Computed values

| Compound | Space group | Theory | Remark | Result |
|---|---|---|---|---|
| Cr2FeGaN | P4/mmm | DFT (PBEsol) | doubtful | MAE density (easy axis if positive) 0.136 MJ/m³ |
| CoRuAl | I4mm | DFT (PBEsol) | - | MAE density (easy axis if positive) 2.747 MJ/m³; orbital moment of the most magnetic element 0.032 μB; ν (Hill average) 0.289; polycrystalline longitudinal sound velocity 6.511 km s⁻¹; speed of sound (shear waves, polycrystal) 3.549 km s⁻¹; Debye temperature from elastic wave velocities 509.8 K |
| MnCoAl | #107 | DFT (PBEsol) | - | MAE density (easy axis if positive) 2.010 MJ/m³; orbital moment of the most magnetic element 0.027 μB; ν (Hill average) 0.266; polycrystalline longitudinal sound velocity 6.404 km s⁻¹; speed of sound (shear waves, polycrystal) 3.615 km s⁻¹; Debye temperature from elastic wave velocities 529.0 K |
| MnNiGa2 | #123 | DFT (PBEsol) | - | MAE density (easy axis if positive) 1.405 MJ/m³; orbital moment of the most magnetic element 0.018 μB; ν (Hill average) 0.309; polycrystalline longitudinal sound velocity 5.498 km s⁻¹; speed of sound (shear waves, polycrystal) 2.891 km s⁻¹; Debye temperature from elastic wave velocities 417.5 K |
| FePd3 | I4/mmm | DFT (PBEsol) | - | MAE density (easy axis if positive) -0.927 MJ/m³; orbital moment of the most magnetic element 0.077 μB; ν (Hill average) 0.337; polycrystalline longitudinal sound velocity 5.157 km s⁻¹; speed of sound (shear waves, polycrystal) 2.559 km s⁻¹; Debye temperature from elastic wave velocities 355.1 K |
| FePtCu2 | #119 | DFT (LDA) | - | MAE density (easy axis if positive) 2.562 MJ/m³; orbital moment of the most magnetic element 0.074 μB; ν (Hill average) 0.355; polycrystalline longitudinal sound velocity 4.907 km s⁻¹; speed of sound (shear waves, polycrystal) 2.328 km s⁻¹; Debye temperature from elastic wave velocities 340.4 K |